Computed values

* O vacancy near the interface of a-Al$_2$O$_3$ on In$_2$O$_3$(001) in the bixbyite (Ia-3) structure, 0.0 Å into the amorphous Al2O3 from interface 2: HSE06 hybrid DFT (remark: one site in one model; one charge is only metastable; a nearby site is lower; a lower state of another sort isn't counted; includes a wider rearrangement of the stack; a lower structure may be missing; this method missed its lab check) E(+2/+1) − E$_V$ in bixbyite In$_2$O$_3$ 3.08 eV